Simulation summary

AlVSeS$_{3}$ (space group P2$_{1}$) | r2SCAN+rVV10 | mass per unit volume 2.77 g/cc | energy above the lowest-energy combination of other phases 206 meV/atom | cohesive energy 4.28 eV atom⁻¹
CuInSnGeAs$_{4}$ (space group I-4) | DFT-r2SCAN | mass per unit volume 5.58 g/cc | energy above the lowest-energy combination of other phases 7 meV/atom | total DOS at the Fermi energy 0.00 per eV per atom
Hf$_{2}$TeO$_{6}$ (space group P2$_{1}$/c) | r2SCAN+rVV10 | mass per unit volume 8.42 g/cc | energy above the lowest-energy combination of other phases 20 meV/atom | cohesive energy 6.60 eV atom⁻¹
Ti$_{2}$Fe$_{3}$Al (space group P6$_{3}$/mmc) | DFT-r2SCAN | mass per unit volume 5.94 g/cc | energy above the lowest-energy combination of other phases -29 meV/atom | cohesive energy 4.80 eV atom⁻¹ | total DOS at the Fermi energy 0.44 per eV per atom
TaMoMn$_{3}$Si (space group P6$_{3}$mc) | DFT-r2SCAN | mass per unit volume 9.90 g/cc | energy above the lowest-energy combination of other phases 41 meV/atom | cohesive energy 4.91 eV atom⁻¹ | total DOS at the Fermi energy 0.71 per eV per atom
IrWO6 (space group R-3) | r2SCAN+U | mass per unit volume 7.57 g/cc | energy above the lowest-energy combination of other phases 97 meV/atom | total DOS at the Fermi energy 0.14 per eV per atom
BaAl2ZrO6 (space group C2/c) | DFT-r2SCAN | mass per unit volume 4.64 g/cc | energy above the lowest-energy combination of other phases 32 meV/atom | cohesive energy 6.62 eV atom⁻¹
CoSbO$_{2}$(PO$_{4}$) (space group P2$_{1}$/c) | r2SCAN+U+rVV10 | mass per unit volume 5.10 g/cc | energy above the lowest-energy combination of other phases 76 meV/atom
Sc$_{2}$Co$_{3}$Ru (space group R-3m) | DFT-r2SCAN | mass per unit volume 7.02 g/cc | energy above the lowest-energy combination of other phases 3 meV/atom | cohesive energy 5.08 eV atom⁻¹ | total DOS at the Fermi energy 0.70 per eV per atom
Ni$_{3}$AgAs$_{3}$ (space group P6$_{3}$/m) | r2SCAN+rVV10 | mass per unit volume 8.12 g/cc | energy above the lowest-energy combination of other phases 139 meV/atom | cohesive energy 4.00 eV atom⁻¹ | total DOS at the Fermi energy 0.37 per eV per atom
K$_{5}$Ga$_{2}$O$_{5}$(NO$_{3}$) (space group P-62c) | DFT-r2SCAN | mass per unit volume 3.06 g/cc | energy above the lowest-energy combination of other phases 42 meV/atom | cohesive energy 3.92 eV atom⁻¹
Rb$_{2}$MgHfO$_{4}$ (space group Pnnm) | DFT-r2SCAN | mass per unit volume 6.24 g/cc | energy above the lowest-energy combination of other phases 112 meV/atom | cohesive energy 5.27 eV atom⁻¹
Cd$_{2}$BeO$_{3}$ (space group P6$_{3}$mc) | DFT-r2SCAN | mass per unit volume 6.51 g/cc | energy above the lowest-energy combination of other phases 140 meV/atom | cohesive energy 4.10 eV atom⁻¹
CuCd$_{4}$O$_{5}$ (space group P-1) | r2SCAN+U | mass per unit volume 7.93 g/cc
NbWO4 (space group P2/c) | r2SCAN+U | mass per unit volume 7.96 g/cc | energy above the lowest-energy combination of other phases 38 meV/atom
Zr$_{2}$WSe$_{7}$ (space group P2$_{1}$/m) | r2SCAN+rVV10 | mass per unit volume 6.37 g/cc | energy above the lowest-energy combination of other phases 98 meV/atom | cohesive energy 4.98 eV atom⁻¹ | total DOS at the Fermi energy 0.19 per eV per atom
Li$_{2}$IrTeSe$_{5}$ (space group P2$_{1}$/c) | DFT-r2SCAN | mass per unit volume 6.26 g/cc | energy above the lowest-energy combination of other phases 28 meV/atom | cohesive energy 3.40 eV atom⁻¹ | total DOS at the Fermi energy 0.36 per eV per atom
LiBa4GaSb4 (space group Pban) | r2SCAN+rVV10 | mass per unit volume 5.13 g/cc | energy above the lowest-energy combination of other phases 4 meV/atom | cohesive energy 3.59 eV atom⁻¹
Hf$_{2}$Ag$_{3}$B$_{3}$ (space group P-3m1) | DFT-r2SCAN | mass per unit volume 10.74 g/cc | energy above the lowest-energy combination of other phases 49 meV/atom | cohesive energy 5.56 eV atom⁻¹ | total DOS at the Fermi energy 0.23 per eV per atom
MnZrO$_{3}$ (space group Ibca) | r2SCAN+U | mass per unit volume 5.13 g/cc | energy above the lowest-energy combination of other phases 37 meV/atom
TiPdAuIn (space group F-43m) | DFT-r2SCAN | mass per unit volume 11.26 g/cc | energy above the lowest-energy combination of other phases 63 meV/atom | cohesive energy 4.14 eV atom⁻¹ | total DOS at the Fermi energy 0.56 per eV per atom
Co$_{2}$Hf$_{2}$NbN$_{5}$ (space group P2/m) | DFT-r2SCAN | mass per unit volume 9.80 g/cc | energy above the lowest-energy combination of other phases 85 meV/atom | cohesive energy 6.33 eV atom⁻¹ | total DOS at the Fermi energy 0.21 per eV per atom
Ti$_{4}$Fe$_{4}$Rh$_{3}$Sn$_{4}$ (space group P-43m) | DFT-r2SCAN | mass per unit volume 8.41 g/cc | energy above the lowest-energy combination of other phases 39 meV/atom | cohesive energy 4.88 eV atom⁻¹ | total DOS at the Fermi energy 0.51 per eV per atom
FeRe$_{2}$N$_{3}$ (space group P4/mmm) | DFT-r2SCAN | mass per unit volume 12.27 g/cc | cohesive energy 5.73 eV atom⁻¹ | total DOS at the Fermi energy 0.331 per eV per atom
NaZnAl$_{2}$N$_{3}$ (space group P2$_{1}$/c) | DFT-r2SCAN | mass per unit volume 3.80 g/cc | energy above the lowest-energy combination of other phases 32 meV/atom | cohesive energy 4.40 eV atom⁻¹
Hf$_{4}$PtSi$_{5}$ (space group P2$_{1}$/m) | DFT-r2SCAN | mass per unit volume 10.36 g/cc | energy above the lowest-energy combination of other phases 135 meV/atom | cohesive energy 6.18 eV atom⁻¹ | total DOS at the Fermi energy 0.27 per eV per atom
ordered Rb$_{0.5}$Li$_{0.5}$CuCl$_{2}$ (space group I222) | r2SCAN+rVV10 | mass per unit volume 3.10 g/cc | energy above the lowest-energy combination of other phases 41 meV/atom | cohesive energy 3.39 eV atom⁻¹
CaNiScO$_{4}$ (space group P2$_{1}$/c) | r2SCAN+U | mass per unit volume 4.52 g/cc | energy above the lowest-energy combination of other phases 47 meV/atom
HfO(NO$_{3}$)$_{2}$ (space group P-1) | r2SCAN+rVV10 | mass per unit volume 4.04 g/cc | energy above the lowest-energy combination of other phases 31 meV/atom | cohesive energy 4.92 eV atom⁻¹
Al$_{6}$Ge (space group P-4m2) | DFT-r2SCAN | mass per unit volume 3.28 g/cc | energy above the lowest-energy combination of other phases 18 meV/atom | cohesive energy 3.61 eV atom⁻¹ | total DOS at the Fermi energy 0.33 per eV per atom
TiCo$_{2}$Zn (space group I4/mmm) | DFT-r2SCAN | mass per unit volume 7.86 g/cc | cohesive energy 4.19 eV atom⁻¹ | total DOS at the Fermi energy 0.445 per eV per atom
Cr$_{4}$CH$_{3}$ (space group Pm-3m) | DFT-r2SCAN | mass per unit volume 6.04 g/cc | energy above the lowest-energy combination of other phases 83 meV/atom | cohesive energy 3.61 eV atom⁻¹ | total DOS at the Fermi energy 0.24 per eV per atom